First-principles data

With GGA-PBE, we obtain for the hexagonal WN(10-10) surface (P6<sub>3</sub>mc) (thickness t = 10.1 Å) a work function of 4.84 eV. Experiment gives WN (phase not stated) a work function of 5 eV.

With GGA-PBEsol, we obtain for the FeB-type HfSi(100) surface (thickness t = 3.4 Å) a surface energy of 2.65 J/m2.

Calculations on a (11-20) film of ZrB2 (about 9 Å thick, with Nb for the outermost Zr) with LDA yield a computed band gap of 0.00 eV.

With GGA-PBEsol, we obtain for the (10-10) surface of Pd2Si (P-62m) (5.6 Å film) a density of states within about 0.2 eV of the Fermi level of 0.317 states/eV per atom.

With GGA-PBE, we obtain for antimony replacing silicon in trigonal SiGe<sub>11</sub> (P3m1) (sublattice concentration 1/4) a lattice constant a of 4.083 Å, a lattice constant c of 20.01 Å, a mean distance from the doped site to its 4 nearest neighbours of 2.686 Å and a change in volume per atom of 1.696 %.

With PBE+D3(BJ), we obtain for a two-dimensional crystal of rhombohedral Hf<sub>2</sub>ZrSe<sub>6</sub> (R-3) (1-layer) an electron affinity of 5.03 eV.

Calculations on the orthorhombic Pd<sub>4</sub>ZnAl(100) surface (Pmn2<sub>1</sub>) (thickness t = 8.1 Å) with GGA-PBE (remark: doubtful: it includes the strain energy of another functional's geometry) yield a surface energy of 1.41 J/m2.

Calculations on the B33 ZrNi(010) surface (thickness t = 14.8 Å) with EAM (force field) yield a surface energy of 2.03 J/m2.

Calculations on the (10-10) surface of Ge3C (P63mc) (9.3 Å film) with GGA-PBEsol (remark: doubtful: the reference from which the result counts may be unsound) yield a surface energy of 0.55 J/m2.

Calculations on In2AlN3 (Cmc21) with PBE+D4 yield a computed band gap of 0.93 eV.

Calculations on the (010) surface of HfTiO4 (Pc) (5.0 Å film) with GGA-PBEsol (remark: doubtful: it includes the strain energy of another functional's geometry) yield a surface energy of 1.00 J/m2.

With GGA-PBE, we obtain for the (110) surface of TiCo2Al (P4/mmm) (6.2 Å film) a magnetic moment of 0.00 μB/atom.

With PET-OMat-S (machine-learned potential), we obtain for Se substituting for As (next to 4 Ga) in Ga2AlPAs2 (P3m1) (1 in 8) a substitution energy of -0.08 eV.

Calculations on the orthorhombic ordered W<sub>0.5</sub>Mo<sub>0.5</sub>Si<sub>2</sub>(010) surface (Cmmm) (thickness t = 3.9 Å) with r²SCAN+rVV10 yield a density of states within about 0.2 eV of the Fermi level of 1.051 states/eV per atom.

With HSE06, we obtain for a (10-10) film of GaAl5N6 (about 9 Å thick ({11-20} on the underlying hexagonal axes)) a computed smallest direct gap of 4.090 eV.

Calculations on the trigonal MnFeNi(11-20) surface (P3m1) (thickness t = 6.1 Å) with vdW-DF-C09 (remark: doubtful: it includes the strain energy of another functional's geometry) yield a surface energy of 3.74 J/m2.

Calculations on Y3Ag2AuMg3 (Amm2) with r²SCAN yield a formation energy of -0.24 eV/atom.

Calculations on the rhombohedral Hf<sub>2</sub>CO(10-10) surface (R-3m) (thickness t = 3.8 Å) with GGA-PBE yield a work function of 3.39 eV.

With GGA-PBEsol, we obtain for the orthorhombic LaAu(010) surface (Cmcm) (thickness t = 11.4 Å) a surface energy of 0.81 J/m2.

With GGA-PBEsol, we obtain for the tetragonal ordered Ga<sub>0.2</sub>Al<sub>0.8</sub>P(100) surface (I-4) (thickness t = 8.6 Å) an ionization potential of 5.55 eV.

Calculations on a neutral O vacancy (site 8 of 8) in Mg2GaAl3O8 (Cm) (28-atom cell, from the pure elements) with MACE-MPA-0 (machine-learned potential) yield a formation energy of 5.75 eV.

Calculations on the neutral manganese vacancy in hexagonal InMnO<sub>3</sub> (P6<sub>3</sub>/mmc) (30-atom supercell) with GGA-PBEsol (remark: not the ground state) yield a density of states within about 0.4 eV of the Fermi level of 0.119 states/eV per atom, a spin polarisation near the Fermi level of 69.61 %, a net spin moment of the cell of 17 μB and a largest spin moment on one atom of 2.914 μB.

Calculations on Zn substituting for Ge in SnGe (Fmmm) (under +3% of biaxial strain in the (001) plane, 6.25% Zn) with LDA (remark: doubtful) yield a density of states within about 0.4 eV of the Fermi level of 0.456 states/eV per atom.

Calculations on the monoclinic Hf<sub>3</sub>Zr<sub>2</sub>TiN<sub>6</sub>(100) surface (C2/m) (thickness t = 4.7 Å) with GGA-PBEsol yield a mean distance to the nearest neighbour of 2.145 Å, a distance between the film's outermost nuclei of 3.070 Å and a shortest distance between two atoms of 2.097 Å.